C4 Hf1 Zr3 (Pm-3m)
functional: DFT-r2SCAN
mean phonon frequency (Hf): 151 cm-1
mean phonon frequency (Zr): 221 cm-1
mean phonon frequency (C): 536 cm-1

Cu2PO4 (P-1)
functional: DFT-r2SCAN
mean phonon frequency (Cu): 167 cm-1
mean phonon frequency (P): 622 cm-1
mean phonon frequency (O): 508 cm-1